FeNi₁₂Ga₂Sb (iron nickel gallium antimonide) (I4/mmm, tetragonal); r2SCAN; formation energy: -0.2 eV/atom
NbTe₂ (niobium telluride) (Cmcm, orthorhombic); optB86b-vdW; formation energy: -0.4 eV/atom